Relaxed structures from a DFT study of these cases:
- P on Si's site with added H near the interface of nitrided SiO2 on the polar faces of 4H-SiC
- P on Si's site near the interface of nitrided SiO2 on the polar faces of 4H-SiC

They can include metastable forms and reference structures, such as a clean host or a free molecule. Learned potentials proposed many of the starting structures, and made any amorphous part.

A periodic cell (C83H4N13O62PSi121, charge +2), relaxed in HSE06:
284
Lattice="11.0972 0 0 -0.4268 11.089 0 -0.4669 -0.38 26.8402" pbc="T T T"
C 7.999 0.692 0.547
C 2.028 2.056 0.739
C 3.285 7.284 0.712
C 0.203 7.942 0.7
C 10.128 2.934 0.823
C 6.335 6.515 0.768
N 5.005 1.375 0.949
C 1.212 5.056 0.895
N 8.372 8.783 0.914
N 5.403 9.564 0.896
N 10.544 10.966 0.926
N 7.093 3.607 0.996
N 4.19 4.282 1.003
N 9.246 5.822 1.036
N 2.447 10.247 0.972
Si 9.729 1.129 1.326
Si 5.023 7.852 1.304
Si 1.989 8.547 1.347
Si 10.043 9.285 1.314
Si 7.102 10.005 1.269
Si 1.575 0.321 1.382
Si 6.684 1.899 1.355
Si 3.758 2.586 1.384
Si 0.763 3.328 1.447
Si 8.773 4.134 1.45
Si 2.943 5.513 1.45
Si 8.043 7.074 1.422
Si 4.136 10.757 1.383
Si 5.839 4.776 1.454
Si -0.164 6.247 1.488
C 9.677 1.133 3.233
C 4.986 7.774 3.22
C 1.985 8.496 3.248
C 10.119 9.238 3.229
C 7.123 10.03 3.203
C 1.571 0.379 3.273
C 6.706 1.855 3.255
C 3.707 2.591 3.281
C 0.74 3.333 3.316
C 8.825 4.088 3.32
C 5.85 4.829 3.322
C 2.876 5.564 3.319
C -0.127 6.288 3.341
C 7.971 7.058 3.299
C 4.136 10.734 3.272
Si 6.27 0.142 3.886
Si 3.28 0.87 3.903
Si 0.292 1.605 3.896
Si 8.399 2.353 3.898
Si 5.421 3.089 3.905
Si 2.447 3.829 3.926
Si 10.54 4.561 3.933
Si 7.55 5.33 3.931
Si 4.576 6.065 3.917
Si 1.584 6.787 3.919
Si 9.681 7.539 3.915
Si 6.69 8.3 3.869
Si 3.702 9.007 3.873
Si 0.714 9.739 3.882
Si 8.83 10.487 3.854
C 6.264 0.143 5.795
C 3.278 0.877 5.802
C 0.288 1.61 5.793
C 8.399 2.354 5.797
C 5.421 3.097 5.801
C 2.437 3.838 5.815
C 10.537 4.572 5.818
C 7.545 5.329 5.816
C 4.569 6.068 5.809
C 1.576 6.795 5.814
C 9.676 7.541 5.806
C 6.682 8.288 5.784
C 3.699 9.008 5.787
C 0.715 9.739 5.785
C 8.824 10.483 5.767
Si 1.569 0.374 6.395
Si 9.675 1.114 6.391
Si 6.693 1.865 6.417
Si 3.717 2.603 6.411
Si 0.723 3.338 6.408
Si 8.819 4.088 6.405
Si 5.84 4.827 6.418
Si 2.864 5.568 6.416
Si -0.141 6.308 6.407
Si 7.966 7.055 6.414
Si 4.981 7.79 6.417
Si 1.995 8.518 6.418
Si 10.105 9.262 6.407
Si 7.116 10.005 6.404
Si 4.129 10.734 6.41
C 1.569 0.371 8.287
C 9.671 1.113 8.28
C 6.687 1.872 8.321
C 3.718 2.61 8.303
C 0.719 3.344 8.302
C 8.808 4.097 8.288
C 5.83 4.829 8.317
C 2.862 5.572 8.307
C -0.149 6.317 8.295
C 7.965 7.054 8.318
C 4.974 7.788 8.323
C 1.989 8.521 8.328
C 10.103 9.268 8.314
C 7.11 10.005 8.309
C 4.123 10.736 8.319
Si -0.136 -0.094 8.918
Si 7.967 0.641 8.929
Si 4.979 1.371 8.941
Si 2.017 2.087 8.878
Si 10.073 2.846 8.859
Si 7.111 3.604 8.932
Si 4.128 4.334 8.94
Si 1.146 5.103 8.882
Si 9.25 5.814 8.922
Si 6.256 6.554 8.93
Si 3.266 7.292 8.949
Si 0.278 8.029 8.938
Si 8.393 8.783 8.927
Si 5.403 9.509 8.938
Si 2.416 10.243 8.944
C 10.06 2.848 10.716
C -0.132 -0.083 10.835
C 7.963 0.652 10.838
C 2.023 2.078 10.751
C 7.11 3.616 10.843
C 1.143 5.115 10.755
C 9.252 5.814 10.835
C 6.255 6.558 10.834
C 8.392 8.795 10.835
C 4.967 1.369 10.856
C 4.124 4.339 10.864
C 3.249 7.291 10.879
C 0.263 8.027 10.866
C 5.394 9.503 10.852
C 2.406 10.239 10.876
Si 0.706 3.342 11.135
Si 9.682 1.159 11.425
Si 6.673 1.891 11.441
Si 8.842 4.078 11.427
Si 7.971 7.061 11.416
Si 10.097 9.292 11.429
Si 7.1 10.02 11.446
Si 1.568 0.405 11.459
Si 3.678 2.607 11.454
Si 5.837 4.844 11.462
Si 2.821 5.552 11.464
Si -0.141 6.283 11.473
Si 4.969 7.772 11.451
Si 1.955 8.521 11.483
Si 4.119 10.728 11.478
C 0.707 3.327 12.865
C 9.696 1.188 13.333
C 6.645 1.917 13.32
C 7.98 7.085 13.288
C 7.093 10.031 13.342
C 3.643 2.616 13.375
C 8.873 4.069 13.352
C 5.868 4.869 13.43
C 2.796 5.53 13.42
C -0.155 6.254 13.448
C 4.945 7.747 13.365
C 10.123 9.335 13.364
C 4.11 10.699 13.415
C 1.555 0.386 13.49
C 1.885 8.557 13.453
Si 0.309 1.85 13.897
Si 8.375 2.382 13.925
Si 2.17 3.74 13.888
Si -0.407 4.38 13.894
Si 7.651 5.357 13.921
Si 4.517 6.021 13.949
Si 9.661 7.583 13.938
Si 6.682 8.288 13.95
Si 6.24 0.191 13.96
Si 3.319 0.894 14.027
Si 5.372 3.159 13.986
Si 3.67 8.963 13.984
P 0.635 9.795 14.011
Si 8.774 10.589 13.956
Si 1.514 6.732 14.097
C 0.698 3.299 15.186
H 6.667 8.258 15.431
O 7.931 5.485 15.532
O 8.371 2.231 15.563
N 9.511 7.794 15.643
O 3.657 8.561 15.597
O 8.507 10.765 15.579
N 6.282 0.488 15.692
O 3.617 0.994 15.658
N 5.263 3.219 15.748
N 0.388 9.796 15.662
O 4.339 5.941 15.881
N 1.72 6.553 15.862
Si 7.911 0.801 16.206
H 1.071 10.34 16.184
Si 5.043 1.531 16.295
H 0.679 3.275 16.273
Si 8.966 6.35 16.418
Si 3.2 7.235 16.395
O 10.343 5.512 16.691
Si 10.432 8.81 16.673
Si 4.941 4.525 16.833
Si 0.603 6.278 17.186
O 0.227 7.806 17.586
O 6.074 5.262 17.698
O 8.216 6.805 17.735
O 7.941 0.903 17.774
O 5.017 1.599 17.902
O 3.873 3.93 17.913
O 3.12 7.621 17.932
O 9.659 9.57 17.861
Si 6.888 6.397 18.544
O 1.085 5.619 18.594
O 0.377 0.432 18.724
O 5.987 7.726 18.689
O 2.616 1.716 18.811
Si 4.001 2.53 18.784
O 2.103 10.066 18.805
Si 2.638 8.573 19.203
Si 10.014 10.369 19.226
Si 1.874 0.394 19.341
Si 7.67 0.425 19.286
O 6.09 10.37 19.321
O 9.068 -0.166 19.788
Si 5.604 8.882 19.769
O 7.45 5.817 19.918
Si 0.682 6.317 20.049
O 1.522 7.73 20.012
O 4.007 8.84 20.004
O 7.417 1.763 20.132
O 10.141 6.226 20.118
O 4.547 2.764 20.258
O -0.39 9.669 20.544
Si 8.806 5.527 20.768
O 8.918 3.905 20.861
O 1.734 0.449 20.957
O 6.319 8.467 21.136
Si 7.91 2.727 21.349
O 1.176 5.627 21.419
Si 5.112 2.601 21.773
Si 0.281 10.55 21.77
O 6.523 3.393 21.876
O 5.449 1.07 22.174
O 8.565 6.141 22.223
O 7.706 10.408 22.16
O 8.644 1.856 22.493
Si 6.69 9.215 22.51
O 10.617 0.177 22.587
O 3.98 3.105 22.78
O 1.21 9.82 22.87
Si 9.061 0.362 22.965
Si 1.29 5.759 23.032
O 5.37 9.802 23.21
Si 5.301 0.204 23.536
Si 7.74 6.603 23.515
O 2.336 6.903 23.468
O 7.383 8.162 23.467
O 1.838 4.352 23.561
O 6.402 5.712 23.685
O -0.1 6.103 23.759
O 3.736 0.151 23.855
Si 3.191 3.654 24.067
Si 2.032 10.322 24.187
O 8.725 0.05 24.537
O 4.582 7.311 24.689
O 6.188 0.81 24.769
O 4.208 4.676 24.791
Si 5.297 5.864 24.843
O 8.642 6.51 24.826
Si 2.988 7.504 24.813
O 2.557 9.031 24.975
O 1.524 0.132 25.137
O 2.661 2.524 25.092
Si 10.13 6.038 25.126
O -0.042 2.158 25.234
O 8.284 2.361 25.364
Si 7.652 0.845 25.495
O 9.992 4.462 25.5
Si 1.433 1.648 25.701
Si 9.744 2.904 25.846
O -0.294 7.135 26.149
O 6.11 5.879 26.23
O 2.548 6.685 26.15
H 0.787 4.681 26.646

A periodic cell (C83H4N13O62PSi121, charge +1, net moment 1 μB), relaxed in HSE06:
284
Lattice="11.0972 0 0 -0.4268 11.089 0 -0.4669 -0.38 26.8402" pbc="T T T"
C 7.992 0.702 0.561
C 2.032 2.06 0.74
C 3.291 7.288 0.705
C 0.207 7.945 0.692
C 10.133 2.938 0.822
C 6.338 6.518 0.765
N 5.009 1.379 0.949
C 1.218 5.06 0.888
N 8.376 8.789 0.91
N 5.407 9.568 0.892
N 10.547 10.971 0.922
N 7.098 3.611 0.994
N 4.196 4.286 0.999
N 9.251 5.825 1.029
N 2.453 10.251 0.967
Si 9.733 1.135 1.327
Si 5.028 7.856 1.301
Si 1.994 8.551 1.342
Si 10.048 9.289 1.309
Si 7.106 10.009 1.271
Si 1.58 0.324 1.38
Si 6.685 1.905 1.366
Si 3.763 2.591 1.383
Si 0.768 3.333 1.445
Si 8.778 4.138 1.448
Si 2.949 5.518 1.446
Si 8.049 7.079 1.417
Si 4.142 10.76 1.382
Si 5.845 4.78 1.454
Si -0.158 6.251 1.482
C 9.685 1.137 3.229
C 4.994 7.778 3.215
C 1.994 8.5 3.241
C 10.127 9.242 3.223
C 7.13 10.034 3.2
C 1.58 0.382 3.268
C 6.713 1.861 3.257
C 3.715 2.596 3.277
C 0.748 3.338 3.31
C 8.832 4.092 3.315
C 5.857 4.833 3.319
C 2.884 5.568 3.312
C -0.119 6.292 3.333
C 7.979 7.061 3.292
C 4.144 10.737 3.268
Si 6.279 0.146 3.886
Si 3.289 0.874 3.9
Si 0.301 1.609 3.893
Si 8.408 2.358 3.897
Si 5.429 3.095 3.907
Si 2.456 3.834 3.922
Si 10.548 4.565 3.929
Si 7.558 5.334 3.93
Si 4.585 6.069 3.915
Si 1.592 6.791 3.915
Si 9.689 7.542 3.911
Si 6.699 8.303 3.868
Si 3.711 9.01 3.871
Si 0.723 9.741 3.879
Si 8.839 10.49 3.852
C 6.277 0.146 5.788
C 3.292 0.881 5.795
C 0.3 1.615 5.785
C 8.412 2.359 5.791
C 5.434 3.102 5.797
C 2.448 3.842 5.806
C 10.547 4.576 5.809
C 7.557 5.333 5.811
C 4.581 6.071 5.804
C 1.587 6.797 5.806
C 9.686 7.544 5.799
C 6.694 8.29 5.778
C 3.711 9.011 5.78
C 0.727 9.742 5.778
C 8.836 10.487 5.759
Si 1.582 0.378 6.39
Si 9.688 1.118 6.387
Si 6.707 1.868 6.414
Si 3.731 2.609 6.407
Si 0.735 3.344 6.403
Si 8.832 4.093 6.404
Si 5.852 4.833 6.422
Si 2.876 5.572 6.413
Si -0.13 6.311 6.405
Si 7.977 7.058 6.416
Si 4.995 7.792 6.417
Si 2.008 8.52 6.416
Si 10.117 9.265 6.403
Si 7.128 10.007 6.402
Si 4.144 10.737 6.407
C 1.584 0.377 8.274
C 9.687 1.116 8.27
C 6.705 1.874 8.309
C 3.736 2.618 8.288
C 0.733 3.352 8.288
C 8.825 4.101 8.281
C 5.847 4.835 8.317
C 2.877 5.575 8.297
C -0.136 6.319 8.286
C 7.978 7.055 8.314
C 4.993 7.789 8.315
C 2.006 8.521 8.319
C 10.117 9.27 8.302
C 7.125 10.006 8.301
C 4.142 10.738 8.309
Si -0.121 -0.092 8.91
Si 7.984 0.641 8.925
Si 4.997 1.378 8.931
Si 2.036 2.098 8.862
Si 10.09 2.85 8.855
Si 7.129 3.606 8.931
Si 4.143 4.341 8.944
Si 1.162 5.111 8.881
Si 9.265 5.817 8.927
Si 6.271 6.56 8.946
Si 3.289 7.29 8.948
Si 0.29 8.031 8.932
Si 8.408 8.783 8.925
Si 5.42 9.506 8.941
Si 2.434 10.247 8.931
C 2.047 2.097 10.722
C 10.082 2.849 10.708
C 1.162 5.127 10.748
C -0.113 -0.082 10.82
C 7.986 0.648 10.826
C 4.989 1.38 10.832
C 7.133 3.613 10.83
C 9.268 5.816 10.836
C 0.276 8.029 10.848
C 8.407 8.792 10.823
C 5.414 9.498 10.849
C 2.427 10.244 10.846
C 4.142 4.349 10.861
C 6.273 6.564 10.852
C 3.279 7.286 10.866
Si 0.728 3.354 11.124
Si 1.594 0.423 11.419
Si 9.704 1.159 11.417
Si 6.698 1.889 11.432
Si 3.702 2.618 11.446
Si 8.861 4.076 11.429
Si 7.992 7.065 11.437
Si 1.981 8.514 11.441
Si 10.11 9.291 11.42
Si 7.12 10.016 11.445
Si 5.861 4.839 11.477
Si 2.837 5.56 11.49
Si -0.125 6.289 11.48
Si 4.982 7.77 11.5
Si 4.142 10.739 11.451
C 0.735 3.345 12.851
C 9.727 1.184 13.324
C 6.681 1.898 13.303
C 8.01 7.091 13.313
C 7.123 10.021 13.336
C 1.597 0.43 13.399
C 3.676 2.63 13.36
C 8.9 4.061 13.35
C 5.899 4.851 13.395
C 2.808 5.539 13.442
C -0.134 6.264 13.445
C 4.947 7.744 13.437
C 1.931 8.536 13.357
C 10.139 9.333 13.355
C 4.138 10.721 13.352
P 0.718 9.811 13.835
Si 6.265 0.176 13.938
Si 0.343 1.86 13.862
Si 8.4 2.371 13.924
Si 2.204 3.753 13.878
Si -0.381 4.387 13.888
Si 7.664 5.348 13.914
Si 3.351 0.905 13.985
Si 5.42 3.141 13.987
Si 9.696 7.591 13.988
Si 6.696 8.285 13.977
Si 3.671 9.012 13.963
Si 8.806 10.582 13.95
Si 4.543 5.973 14.069
Si 1.534 6.753 14.114
C 0.735 3.29 15.168
O 7.957 5.461 15.523
H 6.725 8.287 15.458
O 3.63 0.966 15.615
O 8.388 2.189 15.561
O 3.427 8.953 15.582
O 8.569 10.749 15.583
N 6.304 0.414 15.677
N 5.364 3.104 15.742
O 4.52 5.665 15.705
N 9.58 7.763 15.712
N 1.552 6.835 15.899
Si 7.923 0.756 16.197
Si 5.059 1.466 16.28
H 0.715 3.248 16.255
Si 9.002 6.284 16.433
Si 2.194 8.364 16.45
N 0.8 9.436 16.379
H 0.933 10.412 16.612
Si 4.995 4.483 16.743
O 10.354 5.37 16.675
Si 10.43 8.67 16.923
Si 0.58 6.171 17.233
O 6.107 5.165 17.711
O 8.222 6.737 17.738
O 7.915 0.845 17.773
O 3.906 3.892 17.832
O 4.929 1.502 17.892
O -0.075 7.511 17.887
O 2.769 8.163 17.921
O 9.615 9.555 17.988
Si 6.881 6.322 18.533
O 1.167 5.547 18.629
Si 3.987 2.541 18.744
O 5.979 7.655 18.714
O 0.336 0.489 18.762
O 2.532 1.858 18.882
Si 7.622 0.4 19.291
O 2.101 10.279 19.302
O 6.082 10.305 19.343
Si 9.985 10.429 19.299
Si 2.545 8.726 19.417
Si 1.769 0.607 19.522
O 9.037 -0.102 19.849
Si 5.59 8.808 19.786
O 7.457 5.773 19.925
O 7.339 1.746 20.125
Si 0.695 6.289 20.053
O 1.467 7.743 20.124
O 4.005 8.749 20.091
O 4.558 2.755 20.224
O 10.159 6.137 20.153
O -0.403 9.778 20.629
Si 8.802 5.477 20.776
O 8.898 3.852 20.887
O 1.478 0.781 21.111
O 6.311 8.419 21.163
Si 7.86 2.693 21.347
O 1.202 5.58 21.421
Si 5.08 2.599 21.746
O 6.49 3.386 21.883
Si 0.221 10.675 21.858
O 5.416 1.07 22.174
O 8.556 6.112 22.228
O 7.696 10.354 22.186
O 8.564 1.808 22.505
Si 6.662 9.178 22.531
O 3.941 3.11 22.749
O 10.56 0.159 22.766
O 1.25 9.909 22.839
Si 8.989 0.333 23.016
Si 1.286 5.748 23.024
O 5.362 9.812 23.235
Si 5.298 0.221 23.547
Si 7.731 6.572 23.518
O 2.332 6.895 23.459
O 7.338 8.123 23.5
O 1.816 4.352 23.604
O 6.402 5.668 23.693
O -0.105 6.109 23.749
O 3.743 0.176 23.9
Si 3.179 3.643 24.06
Si 2.042 10.34 24.194
O 8.647 0.015 24.581
O 4.58 7.292 24.671
O 6.161 0.85 24.784
O 4.206 4.653 24.789
Si 5.291 5.843 24.839
O 8.639 6.493 24.829
Si 2.988 7.498 24.798
O 2.555 9.026 24.95
O 2.663 2.509 25.088
Si 10.133 6.036 25.117
O 1.522 0.121 25.16
O -0.042 2.149 25.238
O 8.286 2.361 25.369
Si 7.618 0.86 25.523
O 10.005 4.458 25.496
Si 1.433 1.644 25.706
Si 9.748 2.903 25.845
O 2.553 6.69 26.144
O -0.292 7.136 26.141
O 6.102 5.873 26.228
H 0.794 4.684 26.64

A periodic cell (C83H4N13O62PSi121), relaxed in HSE06:
284
Lattice="11.0972 0 0 -0.4268 11.089 0 -0.4669 -0.38 26.8402" pbc="T T T"
C 7.995 0.717 0.571
C 2.04 2.076 0.732
C 3.293 7.3 0.69
C 0.209 7.951 0.678
C 10.139 2.953 0.827
C 6.341 6.527 0.755
C 1.222 5.069 0.89
N 8.378 8.798 0.913
N 5.412 9.579 0.896
N 10.55 10.982 0.925
N 5.014 1.391 0.958
N 7.103 3.62 1.004
N 4.202 4.296 1.002
N 9.252 5.832 1.033
N 2.457 10.262 0.967
Si 9.737 1.147 1.333
Si 5.031 7.864 1.297
Si 1.997 8.559 1.337
Si 10.052 9.297 1.311
Si 7.109 10.021 1.278
Si 1.585 0.339 1.379
Si 6.689 1.916 1.379
Si 3.767 2.602 1.389
Si 0.774 3.344 1.45
Si 2.953 5.529 1.445
Si 8.05 7.086 1.419
Si 4.145 10.771 1.388
Si 8.783 4.147 1.459
Si 5.849 4.791 1.458
Si -0.156 6.259 1.48
C 9.69 1.147 3.236
C 4.998 7.784 3.214
C 1.997 8.507 3.239
C 10.132 9.249 3.227
C 7.135 10.042 3.206
C 1.584 0.394 3.269
C 6.716 1.87 3.268
C 3.717 2.605 3.284
C 0.752 3.346 3.317
C 8.838 4.099 3.325
C 5.862 4.842 3.326
C 2.888 5.577 3.314
C -0.115 6.299 3.334
C 7.983 7.067 3.296
C 4.147 10.747 3.272
Si 6.283 0.154 3.895
Si 3.291 0.883 3.909
Si 0.305 1.618 3.905
Si 8.413 2.365 3.912
Si 5.43 3.103 3.92
Si 2.458 3.842 3.934
Si 10.554 4.573 3.943
Si 7.563 5.339 3.942
Si 4.587 6.075 3.924
Si 1.595 6.798 3.921
Si 9.695 7.548 3.919
Si 6.704 8.309 3.872
Si 3.714 9.017 3.873
Si 0.728 9.752 3.883
Si 8.845 10.5 3.861
C 6.283 0.153 5.794
C 3.294 0.888 5.802
C 0.303 1.623 5.798
C 8.416 2.365 5.805
C 5.431 3.106 5.81
C 2.448 3.847 5.82
C 10.555 4.579 5.824
C 7.564 5.334 5.825
C 4.581 6.074 5.814
C 1.592 6.802 5.812
C 9.696 7.546 5.808
C 6.701 8.294 5.779
C 3.717 9.018 5.779
C 0.733 9.754 5.783
C 8.843 10.497 5.769
Si 1.586 0.39 6.411
Si 9.694 1.129 6.413
Si 6.709 1.876 6.429
Si 3.725 2.612 6.432
Si 0.739 3.347 6.433
Si 8.842 4.093 6.43
Si 5.856 4.835 6.436
Si 2.874 5.574 6.437
Si -0.119 6.311 6.429
Si 7.985 7.062 6.427
Si 4.999 7.797 6.42
Si 2.013 8.527 6.419
Si 10.123 9.271 6.412
Si 7.134 10.011 6.409
Si 4.149 10.745 6.415
C 1.589 0.392 8.297
C 9.693 1.13 8.3
C 6.706 1.883 8.319
C 3.723 2.617 8.316
C 0.738 3.346 8.32
C 8.841 4.098 8.309
C 5.854 4.833 8.323
C 2.87 5.57 8.323
C -0.121 6.311 8.313
C 7.987 7.058 8.32
C 4.997 7.793 8.309
C 2.011 8.529 8.311
C 10.124 9.274 8.302
C 7.132 10.008 8.301
C 4.149 10.749 8.31
Si -0.115 -0.092 8.929
Si 7.982 0.645 8.932
Si 2.023 2.107 8.939
Si 10.114 2.86 8.924
Si 1.16 5.08 8.946
Si 9.272 5.817 8.948
Si 6.275 6.561 8.946
Si 3.291 7.296 8.947
Si 0.299 8.035 8.936
Si 8.417 8.787 8.935
Si 5.425 9.511 8.94
Si 2.44 10.255 8.932
Si 4.996 1.391 8.95
Si 7.143 3.611 8.955
Si 4.15 4.338 8.959
C -0.11 -0.087 10.828
C 7.973 0.647 10.818
C 4.987 1.403 10.848
C 2.026 2.093 10.831
C 10.109 2.856 10.799
C 1.156 5.072 10.835
C 9.276 5.82 10.845
C 6.274 6.564 10.838
C 3.28 7.293 10.846
C 0.289 8.035 10.834
C 8.42 8.797 10.832
C 5.416 9.503 10.838
C 2.441 10.25 10.826
C 7.157 3.622 10.853
C 4.154 4.342 10.856
Si 9.684 1.139 11.422
Si 6.703 1.899 11.448
Si 0.726 3.32 11.392
Si 7.99 7.064 11.432
Si 1.992 8.529 11.427
Si 10.129 9.291 11.443
Si 7.119 10.015 11.445
Si 4.15 10.757 11.442
Si 1.598 0.374 11.47
Si 3.698 2.636 11.51
Si 8.881 4.096 11.498
Si 5.867 4.839 11.484
Si 2.861 5.56 11.475
Si -0.119 6.302 11.489
Si 4.985 7.771 11.484
C 0.723 3.255 13.204
C 9.672 1.133 13.286
C 6.696 1.916 13.313
C 2.853 5.565 13.347
C 7.997 7.088 13.285
C 1.953 8.562 13.314
C 7.108 10.013 13.328
C 4.148 10.758 13.322
C 1.594 0.303 13.447
C 3.664 2.664 13.431
C 8.928 4.104 13.44
C 5.896 4.854 13.387
C -0.108 6.323 13.396
C 4.957 7.752 13.402
C 10.166 9.331 13.378
Si 6.265 0.191 13.935
Si 0.27 1.599 13.929
Si 8.419 2.384 13.939
Si 7.636 5.367 13.943
Si 9.68 7.586 13.948
Si 3.698 9.042 13.904
Si 8.782 10.55 13.949
Si 3.336 0.908 14.005
Si 5.425 3.148 14.01
Si 4.546 5.989 14.045
Si 1.613 6.788 14.016
Si 6.691 8.282 13.963
P 0.729 9.705 14.01
Si 2.241 3.914 14.063
Si -0.334 4.538 14.061
H 0.234 1.597 15.408
H 6.694 8.288 15.44
O 3.485 9.054 15.506
O 3.623 0.97 15.623
O 8.407 2.181 15.57
C 0.974 4.372 15.574
O 7.794 5.569 15.55
N 9.458 7.814 15.635
O 8.536 10.734 15.575
N 6.292 0.423 15.672
O 4.525 5.652 15.672
N 1.775 6.876 15.716
N 0.736 9.432 15.661
N 5.382 3.105 15.766
H 0.705 3.426 16.055
Si 7.912 0.753 16.19
Si 2.165 8.444 16.248
Si 5.043 1.467 16.289
Si 8.868 6.401 16.451
Si -0.533 8.657 16.648
Si 4.991 4.496 16.74
O 10.133 5.463 16.741
Si 0.706 5.875 16.852
O 0.231 7.506 17.451
O 6.079 5.196 17.718
O 8.059 6.958 17.71
O 7.886 0.842 17.765
O 3.91 3.909 17.838
O 2.654 8.571 17.753
O 10.01 9.582 17.842
O 4.861 1.492 17.896
O 1.148 5.516 18.47
Si 6.799 6.39 18.532
Si 3.95 2.558 18.743
O 5.805 7.642 18.773
O 0.162 0.68 18.904
O 2.456 1.979 18.933
Si 7.6 0.284 19.247
Si 10.018 10.393 19.229
Si 2.395 8.872 19.299
O 5.931 10.329 19.293
O 1.944 10.424 19.347
Si 1.642 0.761 19.572
O 8.496 10.572 19.65
Si 0.67 6.298 19.836
Si 5.419 8.852 19.773
O 7.438 5.807 19.886
O 1.351 7.798 19.907
O 10.128 6.146 20.001
O 3.832 8.819 20.031
O 7.487 1.612 20.15
O 4.58 2.714 20.214
O -0.403 9.823 20.623
Si 8.811 5.475 20.676
O 8.912 3.845 20.785
O 1.404 0.891 21.181
O 6.127 8.515 21.175
Si 7.931 2.663 21.303
O 1.175 5.698 21.294
Si 5.128 2.562 21.722
O 6.544 3.339 21.819
Si 0.206 10.707 21.858
O 5.457 1.036 22.179
O 8.588 6.061 22.164
O 7.644 10.422 22.153
O 8.649 1.848 22.51
Si 6.635 9.221 22.513
O 10.537 0.086 22.818
O 4.021 3.08 22.757
O 1.269 9.947 22.815
Si 1.301 5.788 22.897
Si 8.975 0.344 23.017
O 1.872 4.375 23.415
Si 7.765 6.572 23.436
O 2.34 6.918 23.418
O 7.402 8.129 23.369
O 5.41 9.831 23.364
Si 5.313 0.243 23.583
O 6.418 5.701 23.667
O -0.063 6.095 23.714
O 3.754 0.201 23.912
Si 3.19 3.674 23.993
Si 2.047 10.362 24.177
O 8.599 0.028 24.577
O 4.199 4.694 24.743
O 4.582 7.316 24.655
O 6.139 0.924 24.82
Si 5.301 5.871 24.812
O 8.672 6.512 24.754
Si 2.983 7.509 24.768
O 2.544 9.037 24.93
O 2.625 2.583 25.051
Si 10.16 6.049 25.072
O 1.538 0.152 25.151
O -0.049 2.162 25.238
O 8.289 2.384 25.378
Si 7.605 0.892 25.535
O 10.013 4.48 25.492
Si 1.438 1.675 25.689
Si 9.751 2.926 25.847
O 2.557 6.707 26.127
O -0.293 7.147 26.123
O 6.098 5.882 26.214
H 0.795 4.692 26.642
